DFT results

r2SCAN+rVV10 predicts that the reaction Cl* + H* → HCl(g) (recombinative desorption) at two neighbouring top atoms (C-Cl and C-H) on 4H-SiC(0001̄) that is otherwise covered with H (periodic surface cell, 0.98 nm²) (remark: not checked against measurements; its electronic state is in doubt) has a reaction energy to the adsorbed products, before desorption of 3.29 eV and a ΔE_des of the gaseous product of 0.17 eV.
RPBE//rev-vdW-DF2 gives CH₃CH₂OH* dissociation to CH₂CH₂OH* + H* on Br/Mo(110) with 5.3 Br atoms/nm² (cell cross-section 1.12 nm^2) (remark: not checked against measurements; the layer rearranges into a higher form than its reference, and a lower one may exist) a reaction energy E_rxn, non-interacting separate adsorbates of 0.55 eV.
r2SCAN+rVV10//rev-vdW-DF2 predicts that the conversion of Ru(PF₃)* to PF₃* and Ru* on the oxygen-covered (9.8 atoms/nm²) (0001) face of ruthenium (cell cross-section 1.02 nm^2) (remark: this method puts whole depositions too far uphill; the layer rearranges into a higher form than its reference, and a lower one may exist) has a reaction energy E_rxn, non-interacting separate adsorbates of 0.01 eV.
optB88-vdW//rev-vdW-DF2 gives the hydrogen-transfer step CH₃OH* + Me-amd* → CH₃O* + HMe-amd* over Ni(111) (HMe-amd: N,N'-dimethylacetamidine, Me-amd: N,N'-dimethylacetamidinate) (remark: not checked against measurements) a reaction energy E_rxn, non-interacting separate adsorbates of -0.27 eV.
r2SCAN+rVV10//rev-vdW-DF2 predicts that the reaction CHCHC* → CHC* + CH* on Si/Ti-terminated C54-TiSi2(131) (axes a < b < c) (remark: not checked against measurements) has a reaction energy E_rxn, non-interacting separate adsorbates of 0.08 eV.
rev-vdW-DF2 predicts that Al(CH₃)₃F* + RhF₅* → Al(CH₃)₂F* + Rh(CH₃)F₅* on Rh(111) (remark: this method puts whole depositions too far uphill; a bond is so stretched that an adsorbate may be little more than its pieces; a pose with a barely broken bond is lower) has a reaction energy E_rxn, non-interacting separate adsorbates of -0.89 eV.
rev-vdW-DF2 gives the C₂H₅* fragmentation step giving CH₃* + CH₂* on an IrAl(110) slab with an Al/Ir mixed termination (remark: not checked against measurements) a reaction energy E_rxn, non-interacting separate adsorbates of 0.37 eV.
optB88-vdW//rev-vdW-DF2 gives the reaction CH2CCH* → CHCCH* + H* on Si-terminated TaSi2(10-12) (remark: not checked against measurements; the surface itself rearranges) a reaction energy E_rxn, non-interacting separate adsorbates of -0.11 eV.
rev-vdW-DF2//r2SCAN+rVV10 predicts that the reaction PH2* → PH* + H* (decomposition of an adsorbed fragment; the group's H moves to a surface Si atom that is two bonds from its site, and its P atom bonds to a surface Ge atom that is two bonds from its site) at the two atoms of one dimer (Si-PH2 and Si-H) on otherwise clean Si0.5Ge0.5(001)-2×1, strained to the lattice of Si (−2.0%) (2.36 nm² cell) (remark: not checked against measurements; a state with two lone dangling bonds may have a lower, spin-polarized form; one random arrangement of the alloy; the reference surface relaxed to a lower form) has a reaction energy (negative = exothermic) of 0.45 eV.
r2SCAN on r2SCAN+rVV10 geometries gives the reaction Hf-N + H2O → Hf-OH + H-N of one molecule with one Hf-N bond in amorphous Hf₂Si₂O₅N₂ network (one 2.01 Å bond chosen for a low-energy saddle point, first shell 3 O + 2 N around the attacked Hf and 4 Hf around the leaving N, whose remaining bonds make angles of 96°, 103° and 151° with that bond) (remark: the same calculation in r2SCAN+rVV10 missed its lab check on reaction energies; a learned potential made the glass; other bonds change too; the search is unsure in glasses with a metal; the attacked bond doesn't fully break) an energy change on reaction, starting from the free gas and the gas-free glass (negative when favoured) of -1.43 eV.
rev-vdW-DF2 predicts that C–F bond cleavage in chemisorbed CF, leaving C and F adatoms on Co(0001) (remark: not checked against measurements) has a reaction energy E_rxn, non-interacting separate adsorbates of -0.19 eV.
RPBE//rev-vdW-DF2 gives SiI₂CH₃(a) → CH₃(a) + SiI₂(a) at the Si-terminated Mo₃Si(110) surface (remark: not checked against measurements) a reaction energy E_rxn, non-interacting separate adsorbates of 0.44 eV.
rev-vdW-DF2 predicts that the reaction RuCl₂(CO)₃* + AlCl₃* → RuCl(CO)₃* + AlCl₄* on the Al-terminated RuAl(100) surface (remark: this method puts whole depositions too far uphill) has a reaction energy E_rxn, non-interacting separate adsorbates of -0.81 eV.
r2SCAN on r2SCAN+rVV10 geometries gives the reaction Si-N + NH3 → Si-NH2 + H-N of one molecule with one Si-N bond in amorphous Si2N2O (lowest found in a search over such bonds) (remark: the same calculation in r2SCAN+rVV10 missed its lab check on reaction energies; a learned potential made the glass) an energy change on reaction, starting from the free gas and the gas-free glass (negative when favoured) of -0.86 eV.
r2SCAN+rVV10//rev-vdW-DF2 gives the elementary step B2* → 2 B* on Al₃Sc(111) with mixed Al/Sc termination (remark: not checked against measurements; the surface itself rearranges; an adsorbed atom has sunk below the surface) a reaction energy E_rxn, non-interacting separate adsorbates of 0.91 eV.
HSE06-D3(BJ)//r2SCAN+rVV10 gives the reaction 2 N (adatoms) → N2(g) (desorption of a group V dimer) at two adatoms in neighbouring hollows (bare N and bare N) on clean AlN(0001) with N adatoms (not counting the cost of moving one adatom there from the 2×2 pattern, 1.00 nm² cell) (remark: not checked against measurements) a ΔE_rxn (separated products) of 3.68 eV.